DFT results

| Crystal | Symmetry | Functional | Result |
|---|---|---|---|
| FePt6Ag intermetallic | P4/mmm | r2SCAN | shear modulus 72.3 GPa; Young's modulus 197 GPa; Poisson ratio 0.36; density 18.3 g/cm³; hydrostatic bulk modulus 232 GPa; universal anisotropy index 0.37 |
| potassium yttrium niobium fluoride (KYNb6F18) | R3 | r2SCAN | formation energy -3.21 eV/atom |